crystal & space group & functional & remark & heat of formation [eV per atom] \\
\hline
Cs2MgSiTe4 & I-42m & r²SCAN & - & -0.90 \\
Sn5GeSe6 & C2/m & r²SCAN & - & -0.36 \\
orthorhombic AlZnLa & Imm2 & vdW-DF3-opt1 & doubtful: it includes the strain energy of another functional's geometry & -0.45 \\
tetragonal GaScN2 & P4/nmm & SOGGA11 & - & -0.87 \\